Simulation summary

With DFT-r2SCAN, we obtain for Mn(BH4)2 (I41/acd) a magnetization M of 0.00 μB per atom.
With r2SCAN+U, we obtain for Ra₃Fe₂O₈ (R-3m, #166) a magnetization M of 0.00 μB per atom.
Calculations on La₂Mn₃RhP₄ (P-4m2, #115) with DFT-r2SCAN yield a magnetization M of 0.38 μB per atom.
With r2SCAN+rVV10, we obtain for SrPaCl₆ (R-3, #148) a magnetization M of 0.12 μB per atom.
With r2SCAN+rVV10, we obtain for C₄H₄CoN₂O₆V₂ (C2/c, #15) a magnetization M of 0.00 μB per atom.
With r2SCAN+U, we obtain for MgIn₆WO₁₂ (P-1, #2) a magnetization M of 0.00 μB per atom.
Calculations on NiMnSe₄ (P2/m, #10) with r2SCAN+rVV10 yield a magnetization M of 0.00 μB per atom.
Calculations on V₄WCr₃ (Pmmm, #47) with DFT-r2SCAN yield a magnetization M of 0.20 μB per atom.
With DFT-r2SCAN, we obtain for Ba₆Rh₅O₁₆ (Cmce, #64) a magnetization M of 0.11 μB per atom.
Calculations on TiVMnCo (F-43m) with DFT-r2SCAN yield a magnetization M of 0.27 μB per atom.
Calculations on Li2CuSiS4 (Pmn21) with DFT-r2SCAN yield a magnetization M of 0.00 μB per atom.
Calculations on CaEuReH₆ (F-43m, #216) with DFT-r2SCAN yield a magnetization M of 0.67 μB per atom.
Calculations on V₃Cr₃Si₂ (Pmm2, #25) with DFT-r2SCAN yield a magnetization M of 0.00 μB per atom.
With DFT-r2SCAN, we obtain for Hf2FeGa3 (P63/mmc) a magnetization M of 0.00 μB per atom.
Calculations on TaTe₂ (Fmm2, #42) with r2SCAN+rVV10 yield a magnetization M of 0.00 μB per atom.
Calculations on Pu2ClF4 (R-3m) with r2SCAN+U yield a magnetization M of 1.57 μB per atom.